Simulation summary

Q: What does DFT (r2SCAN) give for Ti2Pt3Ag (Pmc21)?
A: The total magnetic moment per atom is 0.00 Bohr magnetons per atom.

Q: What does r2SCAN+rVV10 give for Zn$_{2}$Nb$_{2}$Se$_{5}$ (P3, no. 143)?
A: The ΔE$_{f}$ is -0.86 eV atom⁻¹.